Crystal  Space group  System  Theory  Volume per atom [Å³ per atom]
Pb5STe5Zn  P3m1  -  r²SCAN  40.7
Nb3W  Immm  -  r²SCAN  17.4
GaMnNi6  P4/mmm  -2.4% strain applied along the [001] axis  SevenNet-0 (machine-learned potential)  11.2
CaIn5O8  F-43m  at a pressure of 5 GPa  r²SCAN  13.9
AsGa2In2P3  Pm  (001)-plane biaxial strain: +0.75%  GGA-PBEsol  23.6
Lu2NaNbO6  R3  R3 ordering, 25% unlike pairs  r²SCAN  12.9
GaInSSe  R3m  (0001)-plane biaxial strain: +0.8%  r2SCAN+D3(BJ)  25.6
AsHgSn  C2  -  r²SCAN  27.6
AuMoPt  Cmmm  -  GGA-PBEsol  15.6
Ni5Ru4  I4/mmm  -  HSE  11.8
hexachlorobenzene (C6Cl6)  -  -  r2SCAN+D3(BJ)  18.3
Al5Ni3Ti  Imm2  -  r²SCAN  15.2
BiC2Cl4N3  Cmcm  -  rVV10  20.5
SSe3Sn5Te  I4mm  +1% strain applied along the [001] axis  SOGGA11  26.4
Nb6AlGa  Pm-3  -  PET-MAD-S 1.6 (machine-learned potential)  17.4
CrPt5  Pm  -  HSE03  15.2